Simulation summary

WMoReS6, nanosheet, uniaxial ΔL/L0 = -2.4% along the in-plane direction orthogonal to a shortest lattice vector by DFT (r2SCAN) -> work function Φ 4.08 eV
GaSb, nanosheet by DFT (LDA) -> work function Φ 4.58 eV